{"formula": "AsNbPTa (010)", "sg": "Imm2, no. 44", "case": "5.1 Å film", "xc": "DFT-PBE", "remark": "doubtful: it includes the strain energy of another functional's geometry", "surface energy per unit area [J/m²]": 2.53}
{"formula": "LiSbTe2", "sg": "P-3m1", "case": "(10-10) surface, 11.1 Å film", "xc": "optB88-vdW", "surface energy per unit area [J/m²]": 0.44}
{"formula": "gamma-NOTa (100)", "case": "12.4 Å film", "xc": "PW91", "remark": "doubtful: it includes the strain energy of another functional's geometry", "surface energy per unit area [J/m²]": 0.95}
{"formula": "Ni5Pd (001)", "sg": "P2/m, no. 10", "case": "18.3 Å film", "xc": "MACE-MPA-0 (machine-learned potential)", "surface energy per unit area [J/m²]": 2.40}
{"formula": "GaInTe2 (11-20)", "sg": "R-3m, no. 166", "case": "6.4 Å film", "xc": "DFT-PBEsol", "surface energy per unit area [J/m²]": 0.41}
{"formula": "GaPO4", "sg": "C2221", "case": "(110) surface, 5.0 Å film", "xc": "DFT-PBE", "remark": "doubtful: it includes the strain energy of another functional's geometry", "surface energy per unit area [J/m²]": 0.46}
{"formula": "CuPt-ordered InAlP2", "sg": "R3m", "case": "(11-20) surface, 4.0 Å film", "xc": "DFT-PBE", "remark": "doubtful: it includes the strain energy of another functional's geometry", "surface energy per unit area [J/m²]": 0.57}
{"formula": "Mo3Nb2 (100)", "sg": "C2/m, no. 12", "case": "6.5 Å film", "xc": "MACE-MPA-0 (machine-learned potential)", "surface energy per unit area [J/m²]": 2.94}